Computed values

[PBEsol] tetragonal B4P3As in #121, -3% uniaxial deformation along [001] (remark: doubtful): average high-frequency dielectric constant = 9.612, n_avg (long-wavelength limit, mean over directions) = 3.100
[r2SCAN] orthorhombic Ba2LaAcO4I2 in #38: lattice constant a = 6.108 Å, lattice parameter b = 6.108 Å, c lattice constant = 14.34 Å, mass density = 5.951 g cm⁻³, mean nearest-neighbour distance = 2.689 Å
[PBEsol] tetragonal SrCuGe3 in #107: bulk modulus B0 = 73 GPa
[PBEsol] tetragonal ordered Cs0.25Rb0.25K0.5CaAs in #107: harmonic average of the effective mass of holes over crystal directions = 0.844 m₀